Computed values

With rev-vdW-DF2, we obtain for SiHCl3 adsorbed on Si-terminated IrSi(011) (axes b < a < c) precovered with 3.8 PF3 per nm² (1.57 nm² cell) (remark: this method missed its lab check on clean surfaces) an adsorption energy (negative if bound) of -0.34 eV and a change in adsorption energy from the clean surface (positive if weaker) of 0.13 eV. Calculations on the Ba_Hf-C_O complex in monoclinic HfO2 (charge state +2, at the O site coordinated by 3 Hf at 2.04–2.14 Å) with r2SCAN (remark: such values missed their lab check) yield an initial-state O 1s binding-energy shift from the perfect crystal (one atom 2.9 Å from the defect's centre) of 3.12 eV, an initial-state O 1s binding-energy shift from the perfect crystal (one atom 3.0 Å from the defect's centre) of -0.12 eV, an initial-state O 1s binding-energy shift from the perfect crystal (one atom 3.4 Å from the defect's centre) of 0.73 eV, an initial-state O 1s binding-energy shift from the perfect crystal (one atom 3.5 Å from the defect's centre) of -0.39 eV, an initial-state O 1s binding-energy shift from the perfect crystal (one atom 3.6 Å from the defect's centre) of 0.59 eV and an initial-state O 1s binding-energy shift from the perfect crystal (one atom 4.0 Å from the defect's centre) of 0.76 eV. Calculations on the gas-phase ion-pair formation e⁻ + LaCl2(NHtBu) → LaCl(NHtBu)⁺ + Cl⁻ + e⁻ with r2SCAN-D4//ωB97X-D3(BJ) (remark: not checked against measurements) yield a thermochemical threshold energy at 0 K of 6.80 eV. With PBEsol on rescaled r2SCAN geometries, we obtain for a freestanding 3.08-nm-thick (001)-oriented thin film of Pt2Si [I4/mmm, tetragonal] (21-atomic-layer slab with two Si-terminated surfaces) (remark: this method missed its lab check on elements' work functions) a work function of 4.83 eV. With r2SCAN, we obtain for Li solute in NbN [P-6m2, hexagonal] (chemical potentials bounded by the elemental phases or spontaneous vacancy formation, competing compounds not considered) (remark: this method missed its lab check) an equilibrium activation energy of diffusion by Nb vacancies, from its most stable site (Nb-rich) of 5.19 eV and an equilibrium activation energy of diffusion by Nb vacancies, from its most stable site (N-rich) of 2.53 eV. With PBEsol on HSE06 geometries, we obtain for the N_O-Si_Hf complex in HfZrO4 [Pc, monoclinic] (polar orthorhombic phase, Hf and Zr in alternate (001) planes, charge 0, spin 1/2, on the O site with 2 Hf and 1 Zr at a mean 2.11 Å, about C1 symmetry, nucleus: O with 2 Zr at 2.01 to 2.15 Å and 1 Hf at 2.17 Å, 2.91 Å from the atom with the most spin) (remark: this charge is never the stable one; the sign means little, as η is near 1) a quadrupole coupling eQVzz/h of ¹⁷O of 1.46 MHz. With PBEsol, we obtain for the band of the symmetric C-H stretch of CH2 bonded to C and N (the higher in wavenumber of 2 such; one mode per cell) at the reacting site before the step (O)2Hf(NEtMe)2* + H2O → (O)2Hf(NEtMe)(OH)* + HNEtMe (earlier: Hf(NEtMe)4 binds at O-H and loses NEtMe as HNEtMe, then the grafted group loses NEtMe as HNEtMe to another O-H) on amorphous SiO2 with 4.1 OH/nm² (cell covering 1.5 square nanometres) (remark: one small patch, and a learned potential made the glass) a mean length of the stretching bonds of 1.110 Å. Calculations on the reaction H2O(g) → OH* + H* (dissociative adsorption; OH goes to the Sn atom and H to the Ge atom) at the two atoms of one dimer (bare Ge and bare Sn) on otherwise H-covered Ge(001)-2×1 (2.56 nm² cell) with RPBE//r2SCAN+rVV10 (remark: r2SCAN+rVV10 missed its lab check on barriers) yield an activation barrier (from the adsorbed state) of 1.10 eV, a transition-state energy (relative to the separated reactants) of 0.89 eV and a reverse barrier of 1.31 eV. Calculations on a surface Cu atom (bonded to 9 Cu, and to N of the adsorbate; 0.2 Å above the adsorbate-free surface's top heavy atom) beside intact adsorbed SiMe3(NH2) on bare Cu(111) (coverage 1.14 per nm²) with r2SCAN ΔSCF on r2SCAN+rVV10 geometries (remark: its lab check passed, but had no case like this) yield a core-level Cu 2p3/2 binding energy (from the Fermi level, calibrated to one measured line) of 932.49 eV, a core-level Cu 2p3/2 binding-energy shift (relative to the substrate's own line) of -0.32 eV, an initial-state part of the Cu 2p3/2 shift (relative to the substrate's own line) of -0.25 eV and a final-state (screening) part of the Cu 2p3/2 shift (relative to the substrate's own line) of -0.07 eV. Calculations on the reaction Al(CH3)2* → Al(CH3)* + CH3* on Al/Co-terminated CoAl(110) precovered with 14.3 Al per nm² (0.91 nm² cell) with r2SCAN+rVV10//rev-vdW-DF2 (remark: this method puts whole depositions too far uphill; an adsorbed state may be short-lived; the slab's lower magnetic state isn't used) yield a reaction energy (each species adsorbed separately) of -1.12 eV. With ωB97M-V/C-PCM//B3LYP-D4, we obtain for scission of the Ge–O linkage in Ge(GeH3)2(OH)–OGeH3 (cluster representing the native oxide on Ge) by HF in water (3 additional explicit H₂O, etchant at 1 mol L⁻¹, associative reaction path) (remark: this method missed its lab check) a Gibbs energy of the reactant complex relative to the separated reactants (25 °C) of 17.3 kJ/mol, a Gibbs energy of the first transition state relative to the separated reactants (Ge-F forms and H transfer, 25 °C) of 53.4 kJ/mol, a Gibbs energy of the intermediate relative to the separated reactants (adduct, 25 °C) of 19.0 kJ/mol, a Gibbs energy of the second transition state relative to the separated reactants (Ge-O breaks, 25 °C) of 19.7 kJ/mol and a Gibbs energy of the product complex relative to the separated reactants (25 °C) of 14.6 kJ/mol. With RPBE, we obtain for ZrO2 [P21/c, monoclinic] (baddeleyite-type, a < b < c setting, β = 99°, fully relaxed uniaxial tension in the [001] direction) (remark: not checked against measurements; the functionals may not fail in the same way) an engineering tensile strain at the peak stress of 4.7 %.